[DFT (PBEsol)] monoclinic Lu2GeSiO7 [#8]: volume per atom = 13.1 Å3/atom
[DFT (PBEsol)] monoclinic ZrS2 (zirconium disulfide) [#14], (010) facet, 6.3 Å film: γ_surf = 1.06 J/m²